{"formula": "Ia-3 In2O3(100) on I-42m Cu2ZnGeS4(001)", "xc": "r²SCAN+rVV10", "ideal work of separation [J m-2]": 0.67, "interface dipole potential [eV]": 0.80}
{"formula": "Pt5Se4(001) grown on Pd2Si(10-10)", "xc": "r²SCAN+rVV10", "ideal work of separation [J m-2]": 1.83, "minimum interfacial distance [Å]": 2.33, "work function of Pt5Se4 minus that of Pd2Si [eV]": 0.55}
{"formula": "Y3Al5O12(110) grown on GaSb(110)", "xc": "r²SCAN+rVV10", "ideal work of separation [J m-2]": 0.76, "interface dipole potential [eV]": -0.64}
{"formula": "Ni3P(110) grown on NbP(001)", "xc": "r²SCAN+rVV10", "remark": "the work of separation and contact potential missed their lab checks", "ideal work of separation [J m-2]": 2.41, "work function of Ni3P minus that of NbP [eV]": 0.28}
{"formula": "BaAu2O4(112) grown on ScVO4(101)", "xc": "r²SCAN+rVV10", "ideal work of separation [J m-2]": 1.29, "interface dipole potential [eV]": 0.63}
{"formula": "F-43m GaSb(100) on F-43m InP(100), fit 2", "xc": "r²SCAN+rVV10", "work of separation W_sep [J m-2]": 1.85, "interface dipole energy [eV]": -0.06}
{"formula": "Cmcm YGe3(010) on F-43m GaSb(100)", "xc": "r²SCAN+rVV10", "remark": "this method failed a lab check: work of separation", "ideal work of separation [J m-2]": 1.84}
{"formula": "interface between Ni(001) and LiAlO2(100)", "xc": "r²SCAN+rVV10", "remark": "this method failed a lab check: a work of adhesion's change between two substrates", "ideal work of separation [J m-2]": 1.35, "effective work of adhesion min(W_sep, 2γ_metal) [J m-2]": 1.35}
{"formula": "cubic C(110) grown on Rb2PbCl6(110)", "xc": "r²SCAN+rVV10", "ideal work of separation [J m-2]": 0.58, "interface dipole potential [eV]": -1.28}
{"formula": "TiSi2(010) (Cmcm) grown on TbTe(100)", "xc": "r²SCAN+rVV10", "remark": "the work of separation and contact potential missed their lab checks", "ideal work of separation [J m-2]": 1.82, "work function of TiSi2 minus that of TbTe [eV]": 1.52}
{"formula": "cubic C(110) grown on MgTi2O5(001)", "xc": "r²SCAN+rVV10", "ideal work of separation [J m-2]": 1.78, "interface dipole potential [eV]": 0.65}
{"formula": "ScB12(111) grown on TaNi2(110)", "xc": "r²SCAN+rVV10", "remark": "the work of separation and contact potential missed their lab checks", "ideal work of separation [J m-2]": 5.31, "work function of ScB12 minus that of TaNi2 [eV]": 0.82}